Computed values

crystal  system  theory  remark  result
*CH3C(C)CH3 → *CH3C(C)CH2 + *H over W(110)  -  harmonic transition-state theory on rev-vdW-DF2  this method missed its lab check on barriers  log10 of the forward rate constant in s⁻¹ at 200 °C 8.7; log10 of the forward rate constant in s⁻¹ at 300 °C 9.3; log10 of the forward rate constant in s⁻¹ at 400 °C 9.8; log10 kb (s⁻¹ per site, unit coverages) at 300 °C 3.0
*Ir(CH2CHCH2)2 → *Ir(CH2CHCH2)(CH2CHCH) + *H over Ir(211)  -  harmonic transition-state theory on rev-vdW-DF2  this method missed its lab check on barriers  log10 of the forward rate constant in s⁻¹ at 200 °C 9.6; log10 of the forward rate constant in s⁻¹ at 300 °C 10.2; log10 of the forward rate constant in s⁻¹ at 400 °C 10.6; log10 kb (s⁻¹ per site, unit coverages) at 300 °C 6.1
the reaction CH3CHCH2* → CH2CHCH2* + H* on Mo(111)  -  harmonic transition-state theory on r2SCAN+rVV10//rev-vdW-DF2  the same calculation in rev-vdW-DF2 missed its lab check on barriers  log10 of the forward rate constant in s⁻¹ at 200 °C 11.0; log10 of the forward rate constant in s⁻¹ at 300 °C 11.3; log10 of the forward rate constant in s⁻¹ at 400 °C 11.6; log10 kb (s⁻¹ per site, unit coverages) at 300 °C 7.1; log₁₀ of the surface reaction probability per collision from the gas phase at 300 °C 0.0
the reaction CH3N* → CH3* + N* on Si-terminated MnP-type RhSi(011) (axes b < a < c)  -  harmonic transition-state theory on optB88-vdW//rev-vdW-DF2  the same calculation in rev-vdW-DF2 missed its lab check on barriers  log10 of the forward rate constant in s⁻¹ at 200 °C -9.2; log10 of the forward rate constant in s⁻¹ at 300 °C -5.3; log10 of the forward rate constant in s⁻¹ at 400 °C -2.6; log10 kb (s⁻¹ per site, unit coverages) at 300 °C -7.1
*CH3CH(CH3)NC(CH3)O → *CH3CH(CH2)NC(CH3)O + *H over Co(0001)  -  harmonic transition-state theory on optB88-vdW//rev-vdW-DF2  the same calculation in rev-vdW-DF2 missed its lab check on barriers  log10 of the forward rate constant in s⁻¹ at 200 °C 4.8; log10 of the forward rate constant in s⁻¹ at 300 °C 6.1; log10 of the forward rate constant in s⁻¹ at 400 °C 7.1; log10 kb (s⁻¹ per site, unit coverages) at 300 °C 6.9
reaction Ti(CH3)2Cp2* → Ti(CH3)2(Cp)* + (Cp)* on Si-terminated C54-TiSi2(111)  -  harmonic transition-state theory on optB88-vdW//rev-vdW-DF2  the same calculation in rev-vdW-DF2 missed its lab check on barriers; a much lower path may exist; DFT didn't follow the whole path  log10 of the forward rate constant in s⁻¹ at 200 °C 1.8; log10 of the forward rate constant in s⁻¹ at 300 °C 3.8; log10 of the forward rate constant in s⁻¹ at 400 °C 5.2; log₁₀ of the surface reaction probability per collision from the gas phase at 300 °C -6.9
decomposition of chemisorbed or physisorbed CH3CHCHC(CH3)O to surface-bound CH3CCHC(CH3)O and H on Al/Ir-terminated IrAl(110)  -  harmonic transition-state theory on RPBE//rev-vdW-DF2  -  log10 of the forward rate constant in s⁻¹ at 200 °C 5.5; log10 of the forward rate constant in s⁻¹ at 300 °C 6.9; log10 of the forward rate constant in s⁻¹ at 400 °C 7.9; log10 kb (s⁻¹ per site, unit coverages) at 300 °C 3.3; log₁₀ of the surface reaction probability per collision from the gas phase at 300 °C -9.8
the reaction CH3NCH* → CH3N* + CH* on Si-terminated CoSi2(111) precovered with 13.5 Si per nm²  1.12 nm² cell  harmonic transition-state theory on r2SCAN+rVV10//rev-vdW-DF2  the same calculation in rev-vdW-DF2 missed its lab check on clean surfaces' barriers; the surface itself rearranges  log10 of the forward rate constant in s⁻¹ at 200 °C -0.1; log10 of the forward rate constant in s⁻¹ at 300 °C 2.2; log10 of the forward rate constant in s⁻¹ at 400 °C 3.8; log10 kb (s⁻¹ per site, unit coverages) at 300 °C -7.5
surface reaction SiN(CH3)2* → N(CH3)2* + Si* on the Si-terminated TaSi2(10-12) surface  -  harmonic transition-state theory on r2SCAN+rVV10//rev-vdW-DF2  the same calculation in rev-vdW-DF2 missed its lab check on barriers  log10 of the forward rate constant in s⁻¹ at 200 °C 2.9; log10 of the forward rate constant in s⁻¹ at 300 °C 4.6; log10 of the forward rate constant in s⁻¹ at 400 °C 5.8; log10 kb (s⁻¹ per site, unit coverages) at 300 °C 4.6
*CH3C(O)O → *CH2C(O)O + *H over Ru(10-11)  -  harmonic transition-state theory on r2SCAN+rVV10//rev-vdW-DF2  the same calculation in rev-vdW-DF2 missed its lab check on barriers  log10 of the forward rate constant in s⁻¹ at 200 °C 6.6; log10 of the forward rate constant in s⁻¹ at 300 °C 7.4; log10 of the forward rate constant in s⁻¹ at 400 °C 8.0; log10 kb (s⁻¹ per site, unit coverages) at 300 °C 4.7
SiH2Cl(ads) → SiH2(ads) + Cl(ads) on Si-terminated tetragonal WSi2(112)  -  harmonic transition-state theory on RPBE//rev-vdW-DF2  -  log10 of the forward rate constant in s⁻¹ at 200 °C 5.5; log10 of the forward rate constant in s⁻¹ at 300 °C 6.7; log10 of the forward rate constant in s⁻¹ at 400 °C 7.5; log10 kb (s⁻¹ per site, unit coverages) at 300 °C 3.6
surface reaction CH2NCH2* → CH2NCH* + H* on the Ni-terminated δ-Ni2Si(100) surface (axes b < a < c)  -  harmonic transition-state theory on RPBE//rev-vdW-DF2  -  log10 of the forward rate constant in s⁻¹ at 200 °C 4.7; log10 of the forward rate constant in s⁻¹ at 300 °C 6.2; log10 of the forward rate constant in s⁻¹ at 400 °C 7.3; log10 kb (s⁻¹ per site, unit coverages) at 300 °C 6.7